First-principles data

DFT (r2SCAN) predicts that ordered RuAs0.5P1.5 (Pm, #6) has a bulk modulus divided by modulus of rigidity of 1.33, a longitudinal wave speed c_L of 7.49 km s⁻¹, a transverse sound velocity of 4.59 km s⁻¹, a mean sound speed of 5.06 km s⁻¹, a Debye characteristic temperature of 609 K and a theoretical minimum κ_L of 1.5 W/(m K).
DFT (r2SCAN) predicts that PdCuZnAl (F-43m, #216) (remark: metallic, and in good metals electrons carry most of the heat) has a bulk modulus divided by modulus of rigidity of 3.56, a longitudinal wave speed c_L of 5.07 km s⁻¹, a transverse sound velocity of 2.29 km s⁻¹, a mean sound speed of 2.58 km s⁻¹, a Debye characteristic temperature of 323 K and a theoretical minimum κ_L of 0.95 W/(m K).